Computed values

compound	system	method	remark	width of a shear domain wall (Frenkel-Kontorova model) [nm]
bilayer of BiTeCl (Te-Bi-Cl from the bottom) on BiTeCl (Cl-Bi-Te from the bottom) sliding from AcB CaB to AcB AbC stacking	stacking sequence read from the bottom up, capital letters denote anions	DFT (LDA)	the same calculation in r2SCAN+rVV10 missed its lab check	2.34
WSi2N4 homobilayer, layers parallel, sliding from AbBcBbA BcCaCcB into AbBcBbA CaAbAaC stacking	strain: -2% biaxial, stacking order: bottom → top, anions: uppercase	r2SCAN+rVV10	this method missed its lab check	7.91
antiparallel bilayer of Sb2Te3 sliding from AbCaB CbAcB to AbCaB AcBaC stacking	stacking sequence read from the bottom up, capital letters denote anions	rev-vdW-DF2	the same calculation in r2SCAN+rVV10 missed its lab check; sensitive to the choice of valence shells	3.07
bilayer of α-In2Se3-type In2S3 (fourfold side up) on α-In2Se3-type In2S3 (fourfold side down) sliding from AbBcA BaCcB to AbBcA CbAaC stacking	strain: +2% biaxial, stacking order: bottom → top, anions: uppercase	optB86b-vdW	the same calculation in r2SCAN+rVV10 missed its lab check	2.96